Simulation summary

Within RPBE//rev-vdW-DF2, the reaction Ru(C6H6)(chd)* + O* → Ru(cyclo[CCHCHCHCHCH])(chd)* + OH* on Ru(0001) (chd: 1,3-cyclohexadiene) (remark: this method puts whole depositions too far uphill) is found to have a ΔrE for separately adsorbed species of -1.08 eV.
Within r2SCAN+rVV10, the reaction [C2H3O2]* + MoOCl4 → Cl* + [C2H3O2]MoOCl3 at a full inhibitor layer of acetic acid (bound by AcOH + OH* → C2H3O2* + H2O; 3.4 per nm²), less one molecule per cell, on amorphous SiO2 with 4.1 OH per nm² (1.45 nm² cell) (remark: not checked against measurements; one patch of a glass that a learned potential made; the slab has a lower form) is found to have an energy change of reaction from isolated reactants to adsorbed products of -0.64 eV and a net reaction energy with reactants and products at infinite separation of 0.14 eV.
Within rev-vdW-DF2, *MoHO2Cl → *MoO2Cl + *H over Mo(110) (remark: this method puts whole depositions too far uphill) is found to have a ΔrE for separately adsorbed species of -0.22 eV.
the reaction Rh(C2H4)2(Cp)* + O* → Rh(cyclo[CCHCHCHCH])(C2H4)2* + OH* on Rh(211) was studied in r2SCAN+rVV10//rev-vdW-DF2 (remark: this method puts whole depositions too far uphill; the slab's lower magnetic state isn't used), where its ΔrE for separately adsorbed species equals -1.70 eV.
the CH2C(O)CHCCHC* fragmentation step giving CCHCCHCO* + CH2* on an Ir(111) slab was studied in RPBE//rev-vdW-DF2 (remark: not checked against measurements), where its ΔrE for separately adsorbed species equals -0.04 eV.